Simulation summary

| formula | space group | case | functional | remark | result |
|---|---|---|---|---|---|
| 4H-silicon carbide | - | point defect N_C (site 2 of 2), (0001)-oriented, in-plane biaxial strain of -1%, 1 of 16 sites doped | r2SCAN | doubtful | net spin magnetisation per cell 0.187 Bohr magnetons; largest on-site spin moment 0.013 Bohr magnetons |
| monoclinic AgIn₃Na₂S₆ | C2/m | point defect P_S (site 2 of 2), site fraction 1/18 | r2SCAN | doubtful | net spin magnetisation per cell 0.336 Bohr magnetons; largest on-site spin moment 0.073 Bohr magnetons |
| hexagonal indium nitride | - | point defect V_In⁰, 36 atoms/cell | PBEsol+D3 | - | net spin magnetisation per cell 2.991 Bohr magnetons; largest on-site spin moment 0.609 Bohr magnetons |
| orthorhombic AsIn₃P₂ | Pmm2 | point defect V_In⁰ (site 1 of 4), 24 atoms/cell | PBEsol | doubtful | net spin magnetisation per cell 0.215 Bohr magnetons; largest on-site spin moment 0.042 Bohr magnetons |
| trigonal GaIn₃Se₃Te | P3m1 | point defect In_Te⁰, 32 atoms/cell | PBE+D3(BJ) | doubtful: the moment doesn't fit the electron count, so bands are partly filled on this k-mesh | net spin magnetisation per cell 0.556 Bohr magnetons; largest on-site spin moment 0.081 Bohr magnetons |
| monoclinic GeN₈Si₅ | Pm | point defect V_Si⁰ (site 5 of 5), 28 atoms/cell | r2SCAN | - | net spin magnetisation per cell 4 Bohr magnetons; largest on-site spin moment 0.742 Bohr magnetons |
| monoclinic Ge₅N₈Si | Pm | point defect Al_Ge (site 2 of 5), site fraction 1/10 | PBEsol | doubtful | net spin magnetisation per cell 0.001 Bohr magnetons; largest on-site spin moment 0.000 Bohr magnetons |
| molybdenite (molybdenum disulfide) | P6₃/mmc | point defect Moᵢ⁰, 24 atoms/cell | LDA | - | net spin magnetisation per cell 0.001 Bohr magnetons; largest on-site spin moment 0.001 Bohr magnetons |
| monoclinic Ge₃N₈Si₃ | Pm | point defect Al_Si (site 2 of 3), site fraction 1/6 | revPBE+D3 | doubtful: the moment doesn't fit the electron count, so bands are partly filled on this k-mesh | net spin magnetisation per cell 0.697 Bohr magnetons; largest on-site spin moment 0.071 Bohr magnetons |
| tetragonal MoO₅P | P4/n | point defect V_Mo⁰, 28 atoms/cell | r2SCAN | - | net spin magnetisation per cell 2 Bohr magnetons |
| orthorhombic AgCuO | Cmme | point defect Ni_Ag, site fraction 1/8 | PBE | - | net spin magnetisation per cell 0.999 Bohr magnetons; largest on-site spin moment 0.730 Bohr magnetons |
| CdMg3SeTe3 | Pmm2 | In substituting for Mg (next to 1 Se and 3 Te), 1 in 12 | WC | doubtful | net spin magnetisation per cell 0.500 Bohr magnetons; largest on-site spin moment 0.136 Bohr magnetons |
| CsCaH3 | R-3m | neutral H vacancy, under -1% of biaxial strain in the (111) plane (on the ordered crystal's own axes), 45-atom cell | LDA | - | net spin magnetisation per cell 1 Bohr magnetons; largest on-site spin moment 0.032 Bohr magnetons |
| monoclinic AlGa₂In₂P₅ | Cm | point defect Hf_In (site 1 of 2), site fraction 1/6 | PBEsol | doubtful | net spin magnetisation per cell 0.114 Bohr magnetons; largest on-site spin moment 0.041 Bohr magnetons |
| trigonal GaN₂Sc | P3m1 | point defect V_Ga⁰, 36 atoms/cell | PBEsol | doubtful | net spin magnetisation per cell 0.264 Bohr magnetons; largest on-site spin moment 0.262 Bohr magnetons |
| rhombohedral AlGa₇N₂P₆ | R3m | point defect Zn_Ga (site 2 of 7), 4.76% Zn-doped | revPBE | doubtful | net spin magnetisation per cell 0.000 Bohr magnetons; largest on-site spin moment 0.000 Bohr magnetons |